| compound | space group | case | method | remark | result |
|---|---|---|---|---|---|
| Pd3AuSn6 | R-3m | (11-20) surface, 8.8 Å film | HSE06 | - | theoretical band gap 0.00 eV |
| MgS2 | Pa-3 | - | TM | doubtful: it includes the strain energy of another functional's geometry | formation energy from the elements -1.09 eV per atom |
| (001) AuZn surface | #198 | 10.0 Å film | PBEsol | - | surface formation energy 0.98 J/m^2 |
| Sc<sub>5</sub>Rh<sub>4</sub>Sn | #123 | Sn<sub>Rh</sub><sup>0</sup> center (site 2 of 2), 40-atom cell, from the pure elements | PBEsol | - | energy of formation 1.45 eV |
| PdAuSn | I4mm | Cd substituting for Au, 1 in 9 | PBEsol | - | energy of substitution 0.02 eV |
| SrB<sub>2</sub>C<sub>2</sub> | #140 | - | DD-RSH-CAM | - | theoretical widest gap in the density of states around E<sub>F</sub> 0.803 eV; theoretical energy separation between the highest filled and lowest empty states 0.803 eV |
| BaSrAu<sub>4</sub> | #191 | - | r2SCAN | - | DOS within ~0.4 eV of E<sub>F</sub> 0.333 states/eV per atom |
| Ca3Au9Sn2 | C2/m | (010) surface, 10.4 Å film | PET-MAD-S 1.6 (machine-learned potential) | - | surface formation energy 0.95 J/m^2 |
| WAl<sub>5</sub> | #15 | Ta<sub>W</sub> center, 1 in 6 | r2SCAN+SOC | doubtful: it includes the strain energy of another functional's geometry | energy of substitution -0.47 eV |
| AlNb<sub>2</sub>C | #8 | - | PBEsol | doubtful: it relaxed to a cell whose proportions differ from the given one's by over 8% | atomic volume 14.3 Å3/atom |
| HfRhNi2 | P4/mmm | neutral Hf vacancy, 32-atom cell, from the pure elements | r2SCAN | - | energy of formation 5.11 eV |
| InGeTe<sub>3</sub> | #162 | nanosheet, 4 layers | HSE06+D3(BJ) | doubtful | hole effective mass (harmonic mean over directions) 0.255 mₑ |
| CoZnSn | - | film with its surfaces parallel to the (100) planes, about 10 Å thick (on the ordered crystal's own axes), with Fe for the outermost Co | r2SCAN | doubtful | DOS within ~0.2 eV of E<sub>F</sub> 0.506 states/eV per atom; spin polarization around the Fermi energy -9.82 %; highest spin moment of any atom 2.832 Bohr magnetons |
| Zr4C2NO | Cmmm | - | BEEF-vdW | - | atomic volume 12.7 Å3/atom |
| (100) Ra<sub>2</sub>MgF<sub>6</sub> surface | #139 | 8.2 Å film | PBEsol | - | VBM depth below vacuum 7.13 eV |
| Ti<sub>2</sub>Mo<sub>3</sub>Si<sub>3</sub> | #72 | - | HSE06 | - | theoretical band gap 0.00 eV |
| ZnN<sub>2</sub>H<sub>4</sub>Te | #4 | v<sub>H</sub><sup>0</sup> center (site 4 of 4), 32-atom cell | LDA | doubtful: differences from other cells or methods may come from unequal k-meshes, smearings or other settings | highest spin moment of any atom 0.586 Bohr magnetons |
| LaGa4Al | Cmcm | (110) surface, 12.9 Å film | SG4 | - | vacuum work function 3.25 eV |
| (100) SrPdIn<sub>4</sub> surface | #11 | 8.8 Å film | OFR2 | doubtful: it includes the strain energy of another functional's geometry | surface formation energy 0.84 J/m^2 |
| In<sub>2</sub>Ga<sub>2</sub>S<sub>5</sub>Se | #5 | - | r2SCAN | - | atomic volume 20.8 Å3/atom |
| AuNi<sub>3</sub>In | #12 | - | LDA | - | DOS within ~0.4 eV of E<sub>F</sub> 1.042 states/eV per atom |
| Sr4Mg3Zn2 | - | (110) film, about 8 Å thick (on the ordered crystal's own axes), with Ga for the outermost Zn | HSE06 | - | theoretical band gap 0.00 eV |
| Pt<sub>4</sub>Ag | #87 | - | HSE06 | - | theoretical band gap 0.00 eV |
| (100) Pd<sub>4</sub>Au<sub>3</sub>Al surface | #139 | 10.2 Å film | r2SCAN+D3(BJ) | - | DOS within ~0.2 eV of E<sub>F</sub> 0.290 states/eV per atom |